First-principles data

BLYP run on CaZnPH(11-20) in P63mc, #186, 7.9 Å thick layer (remark: doubtful: it includes the strain energy of another functional's geometry) finished: surface energy = 0.6 J/m²
r²SCAN+SOC run on Sc3NiGa3Si2 in P31m, #157, Ga_Si^0, 27-atom supercell, referenced to the pure elements (remark: doubtful: it includes the strain energy of another functional's geometry) finished: defect formation energy = -0.1 eV
DFT-PBEsol run on Co5PtNi2 in Cm, #8 finished: volume = 11 Å³ per atom
rev-vdW-DF2 run on PtPd3Te2Se6 in P1 finished: density of states within about 0.4 eV of the Fermi level = 0.426 states/eV per atom, energy of mixing from PtPd3Te8 and PtPd3Se8 in the C2/m structure = 4.410 meV/atom
M06-SX run on 2H-barium nickelate, Pd_Ni, 1 of 6 replaced finished: calculated widest gap near the Fermi level = 3.677 eV, calculated gap between filled and empty levels = 3.677 eV
TASK run on LuSbO4 in P4/nbm, #125 finished: hole mass (harmonic mean over directions) = 2.245 m_e
TM run on GeSi8C3 in Pmm2, #25 finished: density of states within about 0.4 eV of the Fermi level = 0.113 states/eV per atom
DFT (r2SCAN) run on Sc5SiS5(100) in C2/m, #12, 16.5 Å thick layer finished: work function = 3.6 eV
BEEF-vdW run on Ga2NAs in Pm, #6, As_N^0 (site 2 of 3), 24-site supercell finished: density of states within about 0.4 eV of the Fermi level = 0.084 states/eV per atom
DFT-PBEsol run on rutile-type calcium chloride(101), 6.9 Å thick layer finished: surface energy = 0.3 J/m²
HSEsol run on K2NbSnO6 in Fm-3m, neutral Nb-on-Sn antisite, 40-atom cell finished: density of states within about 0.4 eV of the Fermi level = 0.349 states/eV per atom
DFT (r2SCAN) run on Ru5Rh7 in P2/m, Pd substituting for Rh (next to 5 Rh and 7 Ru), 1 in 14 finished: density of states within about 0.4 eV of the Fermi level = 1.030 states/eV per atom
hybrid DFT (HSE06) run on Ta2W3Mo2(10-11) in R-3m, #166, 11.4 Å thick layer finished: density of states within about 0.2 eV of the Fermi level = 0.518 states/eV per atom
rev-vdW-DF2 run on NaCl-type cadmium sulfide (remark: doubtful: the gap is so narrow that the bands may be crossed or inverted) finished: calculated band gap = 0.1 eV [experimental value: CdS (phase not stated): band gap = 2.4 eV (bulk crystal)]
PET-OMat-S (machine-learned potential) run on Ti2CoIn in C2/m, #12 finished: bulk modulus = 99 GPa
DFT (LDA) run on Mg5Zn(11-20) in P-6m2, #187, 4.7 Å thick layer finished: work function = 3.1 eV